Simulation summary

tetragonal ZnAu₂Y₃ [P4/mmm] by PBEsol → density of states within about 0.2 eV of the Fermi level 0.697 states/eV per atom, shear modulus (Hill average) 35.93 GPa, Young's modulus (Hill average) 94.37 GPa, elastic constant C11 122.5 GPa, elastic constant C12 66.97 GPa, elastic constant C13 64.07 GPa
tetragonal ZnPdTi₂ [I4/mmm], (100)-oriented surface, 3.8 Å film by r²SCAN (remark: doubtful: the average over energy may be far from the value at the Fermi level itself, and can even change the other way) → density of states within about 0.2 eV of the Fermi level 1.063 states/eV per atom
Ti6AuGa5 [Immm], (001) surface, 11.8 Å film by r²SCAN → density of states within about 0.2 eV of the Fermi level 0.828 states/eV per atom
hexagonal Sc₂NS [P6₃/mmc], (11-20)-oriented surface, 6.6 Å film by PBEsol → density of states within about 0.2 eV of the Fermi level 0.530 states/eV per atom
cubic Zr₂Hf₆N [Fm-3m], (111)-oriented surface, 5.1 Å film by PBEsol → density of states within about 0.2 eV of the Fermi level 1.381 states/eV per atom
orthorhombic Al₅Co₆Ge [Cmmm], (010)-oriented surface, 6.0 Å film by r²SCAN → density of states within about 0.2 eV of the Fermi level 0.444 states/eV per atom, spin polarisation near the Fermi level 1.15 %, largest spin moment on one atom 1.092 μB
tetragonal VTi₂Si₂ [P4/mbm], (100)-oriented surface, 9.6 Å film by PBEsol → density of states within about 0.2 eV of the Fermi level 0.775 states/eV per atom, spin polarisation near the Fermi level -9.24 %, largest spin moment on one atom 0.974 μB
rhombohedral Mg₂BaLi₂Si₂ [R-3m], (10-10)-oriented surface, 5.2 Å film by PBEsol → density of states within about 0.2 eV of the Fermi level 0.394 states/eV per atom
VO [P4/nmm], (100) surface, 9.8 Å film by LDA → density of states within about 0.2 eV of the Fermi level 0.471 states/eV per atom
trigonal Pd₃Mg₂Sb [P-3m1], (10-10)-oriented surface, 11.7 Å film by r²SCAN → density of states within about 0.2 eV of the Fermi level 0.403 states/eV per atom
AlZn₄, (10-11) thin film, about 10 Å thick ({733} on the underlying cubic axes), with Ag for the outermost Zn by r²SCAN (remark: doubtful) → density of states within about 0.2 eV of the Fermi level 0.331 states/eV per atom
NbRuP [Pnma], (001) surface, 14.3 Å film by r²SCAN → density of states within about 0.2 eV of the Fermi level 0.524 states/eV per atom
rhombohedral Ga₃InLa₄ [R-3m], (11-20)-oriented surface, 8.0 Å film by HSE12s (remark: doubtful: the cell's symmetry or starting geometry may have kept it from a lower structure) → density of states within about 0.2 eV of the Fermi level 0.987 states/eV per atom
MoTa₄, (100) thin film, about 11 Å thick ({210} on the underlying cubic axes), with Nb for the outermost Ta by PBEsol → density of states within about 0.2 eV of the Fermi level 1.052 states/eV per atom
rhombohedral Bi₈AuNi₃ [R-3], (0001)-oriented surface, 11.2 Å film by r²SCAN (remark: doubtful: the cells may differ in a second way, such as a distortion that only some of them made, so their differences needn't come from the stated change) → density of states within about 0.2 eV of the Fermi level 0.611 states/eV per atom
Ag8Zn2Ga [C2/m], (001) surface, 12.2 Å film by HSEsol → density of states within about 0.2 eV of the Fermi level 0.308 states/eV per atom
tetragonal Ag₄Sc [I4/m], (110)-oriented surface, 4.6 Å film by AM05 (remark: doubtful) → density of states within about 0.2 eV of the Fermi level 0.549 states/eV per atom
tetragonal Y₈MgS₄ [I4/m], (101)-oriented surface, 7.3 Å film by LDA → density of states within about 0.2 eV of the Fermi level 0.905 states/eV per atom
V2CrCo [P4/mmm], (110) surface, 8.1 Å film by PBEsol → density of states within about 0.2 eV of the Fermi level 1.081 states/eV per atom, spin polarisation near the Fermi level 1.96 %, largest spin moment on one atom 0.304 μB
hexagonal TiTe₂ (titanium(IV) telluride) [P6₃mc], free-standing 2D crystal, 3 layers by r2SCAN+D3(BJ) → density of states within about 0.2 eV of the Fermi level 0.416 states/eV per atom
Ta2Nb2CN3 [P-3m1] by optB88-vdW → density of states within about 0.2 eV of the Fermi level 0.388 states/eV per atom
orthorhombic Mo₃GeSi₅ [Imm2] by WC → density of states within about 0.2 eV of the Fermi level 0.087 states/eV per atom
monoclinic In₆NiRh₅ [P2/m], (001)-oriented surface, 6.8 Å film by PBEsol → density of states within about 0.2 eV of the Fermi level 0.437 states/eV per atom
Pd3Au4Cu [C2/m], (010) surface, 4.0 Å film by r2SCAN+SOC → density of states within about 0.2 eV of the Fermi level 0.635 states/eV per atom